Simulation summary

HSE06 gives Bi4F9Mg2NaO4 (No. 36) a volume of 13 Å³/atom.
r2SCAN predicts that SrCaVMoO6 (P21) has a largest atomic moment of 1.01 μB, a magnetisation of 0.03 T and a size of the spin polarisation at Fermi level of 24 %.
BSE on r²SCAN gives ordered Rb0.75Li0.25Cl (No. 167) (element: Li) a depth of the Li K edge's first peak under the conduction band by the Bethe-Salpeter equation of 2.7 eV and a linear dichroism of the Li K edge of 21.60 Mb.
r2SCAN predicts that the (110) surface of Cr4C3N (Fmm2) (no spin) has a surface energy of 3.6 J/m2.
Boltzmann equation in PET-MAD, on a structure that the potential relaxed and DFT didn't gives BiCsKLiO3 (No. 198) (temperature: 300) a mean lattice thermal conductivity at 300 K by the Boltzmann equation in a learned potential of 0.71 W/(m K), a lattice thermal conductivity in its best direction at 300 K by the Boltzmann equation in a learned potential of 0.71 W/(m K), a lattice thermal conductivity in its worst direction at 300 K by the Boltzmann equation in a learned potential of 0.71 W/(m K), a ratio of the best direction's lattice thermal conductivity to the worst's at 300 K by the Boltzmann equation in a learned potential of 1.00, a mean lattice thermal conductivity with one isotope of each element at 300 K by the Boltzmann equation in a learned potential of 0.71 W/(m K) and a mean width of the phonons, as a share of their frequency, at 300 K by the Boltzmann equation in a learned potential of 4.70 %.
r2SCAN gives AgCaCdO3 (No. 2) a shear modulus of 44 GPa and a Young's modulus of 116 GPa.
r2SCAN gives NbRuSi (No. 189) a bulk modulus of 246 GPa.
r²SCAN+rVV10 gives CoInLiTa (No. 216) a net magnetic moment of 0.0 μB/atom.
r2SCAN predicts that AgSbTe4Zn (No. 82) has a volume of 34 Å³/atom.
r2SCAN gives BeAl3As3Te (R3m) a calculated band gap of 1.8 eV.
HSE06 predicts that zinc-blende Sn0.5Si0.5 has a calculated band gap of 1.1 eV.
r2SCAN gives B2O6VY (No. 148) (remark: the magnetic order is undecided) a net magnetic moment of 0.2 μB/atom.